First-principles data

* an As vacancy with added Cl near the interface of Al2O3 on cation-terminated In0.5Ga0.5As(001), 2.0 Å into the In0.5Ga0.5As from interface 1, the upper cation-terminated (001) face of In0.5Ga0.5As against Al2O3: HISS (remark: one site in one model; the same calculation in HSE06 missed its lab check) ε(+2/0) − E$_{VBM}$, In$_{0.5}$Ga$_{0.5}$As 0.81 eV